Computed values

glassy InGaZnO4, O atom (bonded to 2 In and 1 Ga at 1.80 to 2.12 Å), defect-free, melt-quenched sample 3 | HSE06 on r²SCAN geometries (remark: such values missed their lab check; a learned potential made the glass) | electric quadrupole coupling constant C_Q of the O-17 nucleus: 6.49 MHz